First-principles data

At the DFT (r2SCAN) level, BaCu2S2 (space group I4_1/amd) shows a volumetric mass density of 4.364 g/cm³, an average nearest-neighbor distance ⟨d_NN⟩ of 2.344 Å, a lattice parameter a of 6.396 Å, a lattice constant c of 12.22 Å and a mean S-site bond distance (CN = 2) of 2.140 Å.
At the hybrid DFT (HSE06) level, B5PAs2Sb2 (space group Imm2) shows a theoretical min. direct gap of 1.631 eV.
According to DFT (r2SCAN), Ga2Al2In3P7 (space group Imm2) has a formation enthalpy of -0.51 eV per atom.
According to hybrid DFT (HSE06), Hf2ZrVN4 (space group P-6m2) (fixed Hf2ZrTiN4 cell) has a theoretical band-gap energy of 0.00 eV.
According to EAM (force field), Pd5Pt (space group P4/mmm) has an incompressibility of 216 GPa.
According to evGW@r²SCAN, InAl3PAs3 (space group Pmm2) (pressure: 2 GPa) has a theoretical band-gap energy of 2.08 eV.
According to hybrid DFT (HSE06), Zr2SiGeO8 (space group I-4m2) has a theoretical band-gap energy of 6.50 eV.
At the TM level, Ta5Cr (space group C2/m) (+1% uniaxial strain parallel to [001]) shows a density of states within about 0.2 eV of the Fermi energy of 1.196 states/eV per atom.